DFT results

crystal, case, theory, remark, smallest of the three pseudocubic lattice parameters [Å], intermediate pseudocubic lattice constant [Å], longest edge of the pseudocubic cell [Å]
m-HfO₂ (space group P21/c) with substitutional Y at 12.5% of cation sites and F at 6.25% of anion sites, "fully relaxed Hf₂₈Y₄O₆₀F₄ supercell, one special quasi-random structure", LDA, not checked against measurements, 5.111, 5.161, 5.260
non-polar Pbcn phase of HfO₂ with 6.25% of the cations replaced by Gd and 6.25% by Ta, "fully relaxed Hf₂₈Gd₂Ta₂O₆₄ supercell, one special quasi-random structure", r²SCAN, not checked against measurements, 4.931, 5.230, 5.747
monoclinic (P21/c) HfO2 with N on 1.56% of the anion sites and F on 1.56% of the anion sites, fully relaxed Hf₃₂O₆₂NF supercell, r²SCAN+rVV10, not checked against measurements, 5.100, 5.181, 5.271
beryllium-doped tetragonal HfO₂ (space group P42/nmc) with Be on 9.38% of its cation sites and compensating vacancies on 4.69% of its O sites, "fully relaxed Hf₂₉Be₃O₆₁ supercell, one special quasi-random structure", r²SCAN, "not checked against measurements; the tetragonal cell is distorted, and is tetragonal only on average", 5.058, 5.070, 5.183
Sm-doped monoclinic HfO₂ (P21/c) with Sm on 6.25% of cation sites and charge-compensating vacancies on 1.56% of O sites, "fully relaxed Hf₃₀Sm₂O₆₃ supercell, one special quasi-random structure", HSE06, not checked against measurements, 5.170, 5.191, 5.335
tetragonal (P42/nmc) HfO2 with Al on 3.12% of the cation sites and V on 3.12% of the cation sites, "stress-free, one quasi-random Hf30AlVO64 cell", r²SCAN, "not checked against measurements; the tetragonal cell is distorted, and is tetragonal only on average", 5.053, 5.054, 5.204
iron-doped tetragonal Hf₀.₅Zr₀.₅O₂ (space group P42/nmc) with Fe on 18.8% of its cation sites and compensating vacancies on 4.69% of its O sites, "fully relaxed Hf₁₃Zr₁₃Fe₆O₆₁ supercell, one special quasi-random structure", r²SCAN, "not checked against measurements; the tetragonal cell is distorted, and is tetragonal only on average", 5.066, 5.094, 5.153
tetragonal polymorph of ZrO₂ (P42/nmc), "lattice-matched to the polar phase's (111) plane under -2% biaxial strain, in its own preferred orientation by energy", LDA, not checked against measurements, 5.008, 5.010, 5.109
tetragonal (P42/nmc) ZrO2 with Mg on 3.12% of the cation sites and compensating vacancies on 1.56% of the O sites, "clamped to the polar phase's (001) plane at 0% biaxial strain, in its own lowest orientation, one quasi-random Zr31MgO63 cell", LDA, not checked against measurements, 5.014, 5.019, 5.203
antipolar orthorhombic (Pbca) ZrO₂ doped with 6.25 cat.% Si, "epitaxial constraint: polar phase (001), biaxial strain 0%, orientation of lowest energy for this phase, 1 SQS, Zr₃₀Si₂O₆₄", PBEsol, not checked against measurements, 5.038, 5.049, 5.290
Sr-doped monoclinic Hf₀.₅Zr₀.₅O₂ (P21/c) with Sr on 6.25% of cation sites and charge-compensating vacancies on 3.12% of O sites, "epitaxial constraint: polar phase (111), biaxial strain 0%, orientation of lowest energy for this phase, 1 SQS, Hf₁₅Zr₁₅Sr₂O₆₂", LDA, not checked against measurements; the monoclinic phase is strongly distorted, 5.067, 5.137, 5.357
"non-polar orthorhombic (Pbcn) HfO2 with Y on 6.25% of the cation sites, compensating vacancies on 1.56% of the O sites and uncompensated vacancies on 1.56% of the O sites", "stress-free, one quasi-random Hf30Y2O62 cell", r²SCAN+rVV10, not checked against measurements; an electronic state is unsure, 4.941, 5.201, 5.679
"tetragonal (P42/nmc) HfO2 with Al on 12.5% of the cation sites, Ge on 6.25% of the cation sites and compensating vacancies on 3.12% of the O sites", "stress-free, one quasi-random Hf26Al4Ge2O62 cell", r²SCAN+rVV10, "not checked against measurements; the tetragonal cell is distorted, and is tetragonal only on average", 4.999, 5.019, 5.144
monoclinic Hf₀.₅Zr₀.₅O₂ (P21/c) alloyed with Ge at 6.25% of the metal sites, "epitaxial constraint: polar phase (001), biaxial strain 0%, orientation of lowest energy for this phase, 1 SQS, Hf₁₅Zr₁₅Ge₂O₆₄", LDA, not checked against measurements, 4.977, 5.209, 5.214
antipolar o-ZrO₂ (Pbca) with 3.12% of cation sites occupied by Y and 3.12% by Nb, "fully relaxed Zr₃₀YNbO₆₄ supercell, one special quasi-random structure", r²SCAN, not checked against measurements, 5.049, 5.102, 5.271
ZrO₂ in the tetragonal P42/nmc phase with 12.5% cerium substitution on the cation sublattice, "epitaxial constraint: polar phase (111), biaxial strain +2%, orientation of lowest energy for this phase, 1 SQS, Zr₂₈Ce₄O₆₄", r²SCAN+rVV10, "not checked against measurements; the tetragonal cell is distorted, and is tetragonal only on average", 5.154, 5.168, 5.296
"tetragonal (P42/nmc) ZrO2 with Ca on 3.12% of the cation sites, compensating vacancies on 1.56% of the O sites and uncompensated vacancies on 1.56% of the O sites", "stress-free, one quasi-random Zr31CaO62 cell", r²SCAN, not checked against measurements, 5.099, 5.101, 5.208
"Y-doped m-HfO₂ (P21/c, 12.5% cation substitution, 3.12% of O sites vacant for charge compensation, dopants filling successive cation planes normal to the polar-phase c axis)", fully relaxed Hf₂₈Y₄O₆₂ supercell, r²SCAN+rVV10, not checked against measurements, 5.127, 5.190, 5.283
"Al-doped m-ZrO₂ (P21/c, 12.5% cation substitution, charge-compensating vacancies at 3.12% of O sites, dopants sequentially filling neighboring cation planes normal to the polar-phase b axis)", fully relaxed Zr₂₈Al₄O₆₂ supercell, r²SCAN, not checked against measurements; the monoclinic phase is strongly distorted, 5.130, 5.154, 5.338
"(Ba, Nb) co-doped monoclinic ZrO₂ (P21/c) with 3.12% Ba and 6.25% Nb on the cation sites", "fully relaxed Zr₂₉Nb₂BaO₆₄ supercell, one special quasi-random structure", r²SCAN+rVV10, not checked against measurements, 5.139, 5.246, 5.284
Y-doped monoclinic HfO₂ (P21/c) with Y on 6.25% of cation sites and charge-compensating vacancies on 1.56% of O sites, "epitaxial constraint: polar phase (001), biaxial strain +1%, orientation of lowest energy for this phase, 1 SQS, Hf₃₀Y₂O₆₃", PBEsol, not checked against measurements, 5.083, 5.239, 5.293
"ZrO₂ + 12.5 at.% Dy (cation basis), orthorhombic Pbca, antipolar, with 3.12% of O sites empty to balance the dopant charge", "fully relaxed Zr₂₈Dy₄O₆₂ supercell, one special quasi-random structure", PBEsol, not checked against measurements, 5.074, 5.134, 5.262
"Hf₀.₅Zr₀.₅O₂ + 12.5 at.% In (cation basis), orthorhombic Pbca, antipolar, with 3.12% of O sites empty to balance the dopant charge", "fully relaxed Hf₁₄Zr₁₄In₄O₆₂ supercell, one special quasi-random structure", r²SCAN, not checked against measurements, 5.064, 5.085, 5.248
"antipolar orthorhombic (Pbca) HfO2 with Si on 12.5% of the cation sites, with the dopants filling adjacent cation planes in turn, normal to the polar phase's a axis", fully relaxed Hf₂₈Si₄O₆₄ supercell, r²SCAN+rVV10, not checked against measurements, 4.975, 5.045, 5.121
"tetragonal (P42/nmc) ZrO2 with Al on 12.5% of the cation sites, Ge on 6.25% of the cation sites and compensating vacancies on 3.12% of the O sites", "stress-free, one quasi-random Zr26Al4Ge2O62 cell", r²SCAN+rVV10, "not checked against measurements; the tetragonal cell is distorted, and is tetragonal only on average", 5.035, 5.043, 5.180
antipolar Pbca polymorph of Hf₀.₅Zr₀.₅O₂ co-substituted with yttrium (6.25% of metal sites) and gadolinium (6.25% of metal sites) and compensated by oxygen vacancies (3.12% of oxygen sites), "fully relaxed Hf₁₄Zr₁₄Y₂Gd₂O₆₂ supercell, one special quasi-random structure", r²SCAN, not checked against measurements, 5.081, 5.144, 5.272
"HfO₂ + 12.5 at.% Fe (cation basis), orthorhombic Pbca, antipolar, with 3.12% of O sites empty to balance the dopant charge", "fully relaxed Hf₂₈Fe₄O₆₂ supercell, one special quasi-random structure", LDA, not checked against measurements; an electronic state is unsure, 4.938, 4.972, 5.167
"tetragonal (P42/nmc) HfO2 with La on 3.12% of the cation sites, Al on 3.12% of the cation sites and compensating vacancies on 1.56% of the O sites", "stress-free, one quasi-random Hf30LaAlO63 cell", r²SCAN, "not checked against measurements; the tetragonal cell is distorted, and is tetragonal only on average", 5.085, 5.110, 5.123
Sr-doped monoclinic HfO₂ (P21/c) with Sr on 3.12% of cation sites and charge-compensating vacancies on 1.56% of O sites, "epitaxial constraint: polar phase (111), biaxial strain -1%, orientation of lowest energy for this phase, 1 SQS, Hf₃₁SrO₆₃", r²SCAN, not checked against measurements; the monoclinic phase is strongly distorted, 5.060, 5.164, 5.394
"HfO₂:Zr (P21/c monoclinic, Zr on 50% of cation sites) with the dopants filling neighbouring cation layers in turn, the layers normal to the b axis of the polar phase", fully relaxed Hf₁₆Zr₁₆O₆₄ supercell, LDA, -, 5.067, 5.161, 5.228
HfO₂ in the tetragonal P42/nmc phase with 12.5% cerium substitution on the cation sublattice, "epitaxial constraint: polar phase (001), biaxial strain 0%, orientation of lowest energy for this phase, 1 SQS, Hf₂₈Ce₄O₆₄", LDA, "not checked against measurements; the tetragonal cell is distorted, and is tetragonal only on average", 5.032, 5.066, 5.218
non-polar Pbcn phase of HfO₂ with 6.25% of the cations replaced by In and 6.25% by Ta, "fully relaxed Hf₂₈In₂Ta₂O₆₄ supercell, one special quasi-random structure", PBEsol, not checked against measurements, 4.896, 5.200, 5.724